Computed values

With r2SCAN+U+rVV10, we obtain for TlBaFe$_{2}$Br$_{8}$ (space group P1, #1) a formation energy per atom of -1.18 eV/atom.

Calculations on V$_{4}$Mn$_{3}$Co (space group Pmmm, #47) with r²SCAN yield an imaginary part of the interband dielectric function at 3 eV of 25 and an imaginary part of the interband dielectric function at 5 eV of 10.

With r2SCAN+rVV10, we obtain for LiCO$_{2}$Br (space group Pmmn, #59) a formation energy per atom of -1.48 eV/atom.

With r2SCAN+rVV10, we obtain for Na$_{4}$SrAs$_{2}$ (space group R$\bar{3}$m, #166) a m$_{h}$ (∥ ab) of 2.0 m0 and a hole effective mass along [001] of 0.33 m0.

Calculations on BaPd$_{4}$Ge$_{4}$ (space group I4/m, #87) with r²SCAN yield a V$_{zz}$(Ba) of 14.3 ×10²¹ V/m², an EFG asymmetry (Ba) of 0.00, an abs(C$_{Q}$) for Ba of 81.7 MHz, a highest nuclear quadrupole resonance frequency of barium of 40.8 MHz, a V$_{zz}$(Pd) of -4.12 ×10²¹ V/m² and an EFG asymmetry (Pd) of 0.37.

With r2SCAN shifted to the HSE06 gap, we obtain for EuIr4In2Ge4 (space group I-42m) a RI (long-wavelength limit) of 4.45, an optical dielectric constant of 19.8, a real refractive index (589 nm) of 4.23, a birefringence Δn at long wavelengths of 0.196, a birefringence Δn at 589 nm of 0.376 and an optical absorption edge at 1 μm⁻¹ (direct transitions only) of 0.82 eV.

Calculations on Ba3Hf2Se7 (space group Cmmm) with r2SCAN+rVV10 yield a calculated smallest valence-to-conduction band separation at the same k-point of 0.72 eV and a calculated electronic band gap E$_{g}$ with SOC included of 0.56 eV.

With r²SCAN, we obtain for Pd$_{2}$NiAl (space group I4/mmm, #139) a mean atomic volume of 13.4 Å3/atom.